[r²SCAN] barium silver oxide (BaAgO2) (P4/mmm), Ca dopant on a Ba site (Ca_Ba), x_Ca = 12.5%: electronic DOS in a window of about ±0.4 eV centered on the Fermi energy = 0.166 states/eV per atom
[PBEsol] intermetallic Zr2TiSn (P4/mmm), Hf dopant on a Zr site (Hf_Zr), 1 of 16 replaced: electronic DOS in a window of about ±0.4 eV centered on the Fermi energy = 1.227 states/eV per atom